First-principles data

| Formula | System | Functional | Remark | Result |
|---|---|---|---|---|
| Si(OEt)4 adsorbed on Ir(111), with a quarter layer of O in fcc hollows (2×2) | coverage 0.98 per nm², reacted: split into SiC6H15O3 (on Ir and O) and C2H5O (on Ir), 1 Si-O bond opened | rev-vdW-DF2 | not checked against measurements; other products may be lower | reactive adsorption energy from the gas (negative if exothermic) -1.29 eV |
| amorphous 1:1:2 indium-gallium-zinc oxide | Ga atom (bonded to 5 O; 2.49 Å from the defect) at an O vacancy holding one H (charge +1; as H on metal; the missing O was bonded to 1 In, 1 Ga and 2 Zn; nearest metals Zn at 1.6 Å, In at 2.0 Å, Ga at 2.5 Å, Zn at 3.1 Å and Zn at 3.3 Å) | HSE06 on r2SCAN geometries | such values missed their lab check; a learned potential made the glass; includes a lasting rearrangement of the glass | quadrupole coupling C_Q of ⁷¹Ga -28.2 MHz |